| Crystal | System | Functional | Remark | Result |
|---|---|---|---|---|
| bare Ru(0001) surface | reaction C3H8N* + H2O → NMe3 + OH* at a full inhibitor layer of trimethylamine (bound by NMe3 → C3H8N* + ½ H2; 3.2 per nm²), 1.57 nm² periodic slab model | rev-vdW-DF2//r2SCAN+rVV10 | r2SCAN+rVV10 missed its lab check on layers' densities and losses | transition-state level, with the zero of energy at the separated reactants 0.49 eV; ΔE, separated reactants → adsorbed products -0.30 eV; E(separated products) − E(separated reactants) 0.45 eV; ΔE_r for non-interacting reactants going to non-interacting products, with the surface annealed 0.16 eV; desorption energy of the gaseous by-product 0.75 eV |
| bare Cu(111) surface | reaction Ru(chd)(CO)3 → Ru(CO)3* + chd* (Ru(chd)(CO)3 = tricarbonyl(1,3-cyclohexadiene)ruthenium) at a full inhibitor layer of aniline (bound by aniline → C6H6N* + ½ H2; 5.4 per nm²), 1.48 nm² periodic slab model | r2SCAN+rVV10 | not checked against measurements; a surface atom is drawn up, over an unknown barrier; from a constrained structure, not a true saddle | transition-state level, with the zero of energy at the separated reactants 3.05 eV; activation energy from the adsorbed state 3.51 eV; ΔE_TS, inhibited minus uninhibited surface, each at its best site 4.13 eV |
| amorphous HfO2 film surface with an areal OH density of 6.7/nm² | reaction O-H* + HfCp(OMe)3 → O-Hf(C5H5)(OMe)2* + MeOH (HfCp(OMe)3 = (cyclopentadienyl)trimethoxohafnium) at a full inhibitor layer of butanethiol (bound by BuSH + OH* → C4H9S* + H2O; 3.3 per nm²), 1.19 nm² periodic slab model | rev-vdW-DF2//r2SCAN+rVV10 | not checked against measurements; a surface atom is drawn up, over an unknown barrier; an unconfirmed saddle; one patch of a glass that a learned potential made | transition-state level, with the zero of energy at the separated reactants 0.40 eV; activation energy from the adsorbed state 1.04 eV; ΔE_TS, inhibited minus uninhibited surface, each at its best site 1.90 eV |
| bare W(110) surface | reaction Y(MeCp)3 → C18H20Y* + H* (by C-H scission; Y(MeCp)3 = tris(methylcyclopentadienyl)yttrium), 1.13 nm² periodic slab model | RPBE//r2SCAN+rVV10 | r2SCAN+rVV10 missed its lab check on barriers; crowded by its periodic images | transition-state level, with the zero of energy at the separated reactants -0.21 eV |